Compound	Space group	Functional	Result
rhombohedral Sn2Hf3N2	R-3m	r2SCAN	calculated density 11.63 g/cm³; energy relative to competing phases 109 meV atom⁻¹; energy of cohesion 6.13 eV/atom; DOS at E_F 0.22 per eV per atom
trigonal YSi4	P-3m1	r2SCAN	average volume per atom 20.7 Å3/atom
rhombohedral Be5Sr4Na2Si5	R3m	r2SCAN+rVV10, with faces that a learned potential relaxed and DFT didn't	5 nm particle formation energy from slabs optimized with a machine learning potential rather than DFT -0.129 eV/atom
tetragonal In2CuAgSe4	I-4	r2SCAN	bulk modulus B_0 56 GPa